Compound, Space group, Case, Theory, Remark, Result
MgMn2Te4 (magnesium manganese telluride), I41/amd, "neutral Mn_Mg defect, 28-atom cell", r2SCAN, -, density of states within about 0.4 eV of the Fermi energy 0.383 states/eV per atom; spin polarization near EF 97.82 %; M_tot per cell 37 μ_B; highest spin moment of any atom 4.425 μ_B
MgCu4P2, P42/mnm, -, PBEsol, -, density of states within about 0.4 eV of the Fermi energy 0.172 states/eV per atom; GH 48.68 GPa; isotropic Young's modulus in the Voigt–Reuss–Hill (VRH) scheme 129.2 GPa; C11 195.7 GPa; C12 78.39 GPa; C13 96.15 GPa
Ba3Sc2ZrO9 (barium scandium zirconium oxide), P-3m1, "Y_Sc defect, 1 in 4", PBEsol, -, density of states within about 0.4 eV of the Fermi energy 0.835 states/eV per atom
Y2Pt3PdGa4 intermetallic, C222, "Ge_Ga defect (site 2 of 3), 1 in 12", PBEsol, -, density of states within about 0.4 eV of the Fermi energy 0.514 states/eV per atom
FeCoNi3 intermetallic, P3m1, "Ga_Ni defect (site 6 of 6), 5.56% Ga", PBEsol, -, density of states within about 0.4 eV of the Fermi energy 1.206 states/eV per atom; spin polarization near EF -46.49 %; M_tot per cell 33.08 μ_B; highest spin moment of any atom 2.404 μ_B
Fe6Co2PtNi intermetallic, P4mm, -, optB86b-vdW, -, density of states within about 0.4 eV of the Fermi energy 0.934 states/eV per atom; spin polarization near EF -46.65 %; highest spin moment of any atom 2.843 μ_B
BaCaMn2O5 (barium calcium manganese oxide), P4/mmm, "Y_Ca defect, 1 in 4", PBEsol, not the ground state, density of states within about 0.4 eV of the Fermi energy 0.297 states/eV per atom; spin polarization near EF 14.79 %; M_tot per cell 30.83 μ_B; highest spin moment of any atom 3.187 μ_B
SnTiS2Se2, Imm2, "Sb_Ti defect, 1 in 6", r2SCAN, -, density of states within about 0.4 eV of the Fermi energy 0.252 states/eV per atom
W5MoAl2, P-4m2, -, HSE03+SOC, -, density of states within about 0.4 eV of the Fermi energy 0.356 states/eV per atom
Al3GaN3P, Cm, -, HSE06, -, density of states within about 0.4 eV of the Fermi energy 0.070 states/eV per atom
TaMoSe4, Pmma, -, BEEF-vdW, -, density of states within about 0.4 eV of the Fermi energy 0.569 states/eV per atom
Sc2InSe (scandium indium selenide), R-3m, -, PBEsol, -, density of states within about 0.4 eV of the Fermi energy 0.513 states/eV per atom
Pd5AuIn3 intermetallic, P63/mcm, "neutral Vac_Au defect, 36-atom cell", MS-PBEl, -, density of states within about 0.4 eV of the Fermi energy 0.357 states/eV per atom
IrCo3Si2 (iridium cobalt silicide), Pmc21, "neutral Si_Co defect (next to 4 Co, 4 Ir and 5 Si), 24-atom cell", SOGGA, -, density of states within about 0.4 eV of the Fermi energy 0.728 states/eV per atom; spin polarization near EF -21.40 %; M_tot per cell 4.832 μ_B; highest spin moment of any atom 1.101 μ_B
Ca2RuNiGe2 (calcium ruthenium nickel germanide), P-4m2, "neutral Ge_Ru defect, 24-atom cell", PBEsol, -, density of states within about 0.4 eV of the Fermi energy 0.575 states/eV per atom
Pd4Cu3Sn2 intermetallic, C2/m, -, HISS, -, density of states within about 0.4 eV of the Fermi energy 0.247 states/eV per atom
FeAl6 intermetallic, Cmcm, "As_Al defect (site 3 of 3), 1 in 24", LDA, -, density of states within about 0.4 eV of the Fermi energy 0.393 states/eV per atom
Ga8Al3 intermetallic, C2/m, "neutral Ga_i defect, 44-atom cell", LDA, -, density of states within about 0.4 eV of the Fermi energy 0.392 states/eV per atom
cubic SnNb3, -, "Zr_Nb defect, 1 in 24", PBEsol, "doubtful: the cells may differ in a second way, such as a distortion that only some of them made, so their differences needn't come from the stated change", density of states within about 0.4 eV of the Fermi energy 1.164 states/eV per atom
MnFe5Ni6 intermetallic, C2/m, -, PBEsol, -, density of states within about 0.4 eV of the Fermi energy 1.011 states/eV per atom; spin polarization near EF 0.45 %; GH 102.5 GPa; isotropic Young's modulus in the Voigt–Reuss–Hill (VRH) scheme 261.1 GPa; highest spin moment of any atom 2.535 μ_B; ν_VRH 0.274
Sc6Ag5Bi, C2/m, "Nb substituting for Sc (next to 6 Ag, 2 Bi and 6 Sc), 1 in 12", r2SCAN, -, density of states within about 0.4 eV of the Fermi energy 0.805 states/eV per atom
Sr6ZnIn intermetallic, C2/m, -, PBEsol, "doubtful: the average over energy may be far from the value at the Fermi level itself, and can even change the other way", density of states within about 0.4 eV of the Fermi energy 0.957 states/eV per atom
WGeSi, I4mm, "neutral Vac_W defect (next to 5 Ge and 5 Si), 36-atom cell", r2SCAN, -, density of states within about 0.4 eV of the Fermi energy 0.207 states/eV per atom
Al2CuNiIr2Zr2, P-4m2, -, LDA, -, density of states within about 0.4 eV of the Fermi energy 0.640 states/eV per atom